## BaSr2Zr2PbO9 [P3m1]
SCAN results
remark: doubtful: the cell and its end members may not have kept one structure
alloy formation enthalpy from the P-3m1 parent compounds Ba3Zr2PbO9 and Sr3Zr2PbO9: 0.121 meV/atom

## Ba2SrZr2PbO9 [P-3m1]
SCAN results
remark: doubtful: the cell and its end members may not have kept one structure
alloy formation enthalpy from the P-3m1 parent compounds Ba3Zr2PbO9 and Sr3Zr2PbO9: -0.224 meV/atom